DFT results

G0W0 from r2SCAN predicts that YAlB2O6 (space group R-3) has a minimum over k of Ec(k) − Ev(k) in r2SCAN-based G0W0 of 8.93 eV and a r2SCAN-based G0W0 direct–fundamental gap difference of 0.12 eV.